Computed values

crystal	space group	system	functional	remark	result
InGaS2	R3m, No. 160	two-dimensional structure, 3-layer	r2SCAN+rVV10	doubtful	electron affinity 4.13 eV
TaReS2Te2	Imm2, No. 44	-	MACE-MPA-0 (machine-learned potential)	-	bulk modulus B 65 GPa